Calculations on Cu replacing Zn paired with F replacing O in ZnO (charge +1, spin 1/2, about Cs symmetry, nucleus: Zn with 4 O at 1.96 to 2.00 Å, 3.1 Å from the atom with the most spin, mean of 2 alike) with HSE (remark: the isotropic part lacks core polarization) yield a ⁶⁷Zn isotropic hyperfine interaction A_iso of -1.77 MHz and a Zn-67 anisotropic HFCC A_dip (A∥ = A_iso + 2A_dip) of -0.21 MHz.